crystal, symmetry, case, theory, substitution energy E_sub [eV]
MgPb2S5Sn2, R3m, "substitutional arsenic impurity at the sulfur site (As_{S}) (site 3 of 5), 1/15 substitution", r2SCAN+rVV10, 1.73